Simulation summary

Within LAK on r2SCAN geometries, Te-doped Si₃Ge (P-4m2, 1.56% of Ge sites substituted, 1.9×10²⁰ cm⁻³) (ordered alloy, periodic array of neutral dopants, at the undoped r2SCAN lattice, no spin-orbit coupling) (remark: not checked against measurements) is found to have a calculated undoped band-gap energy E_g0 of 0.929 eV.
AlN:O (P6_3mc, N_O = 6.7×10²⁰ cm⁻³, substitutional on 1.39% of the N sublattice) (periodic array of neutral dopants, at the undoped r2SCAN lattice, no spin-orbit coupling) was studied in TASK on r2SCAN geometries (remark: not checked against measurements), where its calculated undoped band-gap energy E_g0 equals 5.874 eV.
Te-doped GaAlAs₂ (P-4m2, 3.12% of As sites substituted, 6.8×10²⁰ cm⁻³) (ordered alloy, periodic array of neutral dopants, at the undoped r2SCAN lattice, no spin-orbit coupling) was studied in DFT (r2SCAN) (remark: not checked against measurements), where its calculated undoped band-gap energy E_g0 equals 1.448 eV.
Si (Fd-3m) with O on 0.781% of the Si sites (3.9×10²⁰ cm⁻³) (periodic array of neutral dopants, at the undoped r2SCAN lattice, site symmetry mm2, no spin-orbit coupling) was studied in TASK on r2SCAN geometries (remark: not checked against measurements), where its calculated undoped band-gap energy E_g0 equals 1.024 eV.
Within DFT (r2SCAN), InAlP₂:Se (space group P-4m2) with Se substituting 6.25% of P, [Se_P] = 1.4×10²¹ cm⁻³ (ordered alloy, periodic array of neutral dopants, at the undoped r2SCAN lattice, no spin-orbit coupling) (remark: not checked against measurements) is found to have a calculated undoped band-gap energy E_g0 of 1.919 eV.
substitutional Ge_(1−x)O_x (Fd-3m, x = 3.12%, [O] = 1.4×10²¹ cm⁻³) (periodic array of neutral dopants, at the undoped r2SCAN lattice, site symmetry mm2, no spin-orbit coupling, conduction band edge taken at L) was studied in HSE06 on r2SCAN geometries (remark: not checked against measurements; the band edge that is followed isn't the host's outermost in this method), where its calculated undoped band-gap energy E_g0 equals 0.733 eV.
Within HSE06 on r2SCAN geometries, InAlP₂ (P-4m2) with 3.12% of the P sites occupied by Si (6.8×10²⁰ cm⁻³) (ordered alloy, periodic array of neutral dopants, at the undoped r2SCAN lattice, no spin-orbit coupling) (remark: not checked against measurements) is found to have a calculated undoped band-gap energy E_g0 of 2.267 eV and a calculated E_LUMO − E_HOMO of the doped cell over the sampled k-points of 0.347 eV.
Within HSE06 on r2SCAN geometries, rutile GeO₂ (P42/mnm) containing 2.2×10²¹ cm⁻³ substitutional Ta on Ge sites (6.25% site fraction) (periodic array of neutral dopants, at the undoped r2SCAN lattice, no spin-orbit coupling) (remark: not checked against measurements) is found to have a calculated undoped band-gap energy E_g0 of 3.719 eV.
Within DFT (r2SCAN), In-site-doped InP (F-43m) with 3.1×10²⁰ B atoms per cm³ (1.56% of that sublattice) (periodic array of neutral dopants, at the undoped r2SCAN+rVV10 lattice, no spin-orbit coupling) (remark: not checked against measurements) is found to have a calculated undoped band-gap energy E_g0 of 1.076 eV and a calculated E_LUMO − E_HOMO of the doped cell over the sampled k-points of 0.984 eV.
SiGe (F-43m) with 6.25% of the Si atoms replaced by Se (1.5×10²¹ cm⁻³) (ordered alloy, periodic array of neutral dopants, at the undoped r2SCAN lattice, site symmetry -43m, no spin-orbit coupling) was studied in DFT (r2SCAN) (remark: not checked against measurements), where its calculated undoped band-gap energy E_g0 equals 0.774 eV.
InAlP2 (P-4m2) with Ge on 12.5% of the Al sites (1.4×10²¹ cm⁻³) (ordered alloy, periodic array of neutral dopants, at the undoped r2SCAN lattice, no spin-orbit coupling) was studied in TASK on r2SCAN geometries (remark: not checked against measurements; the band edge that is followed isn't the host's outermost in this method), where its calculated undoped band-gap energy E_g0 equals 2.575 eV.
Within DFT (r2SCAN), cubic SrTiO3 (Pm-3m) with Sb on 12.5% of the Ti sites (2.1×10²¹ cm⁻³) (periodic array of neutral dopants, at the undoped r2SCAN lattice, no spin-orbit coupling) (remark: not checked against measurements) is found to have a calculated undoped band-gap energy E_g0 of 2.279 eV.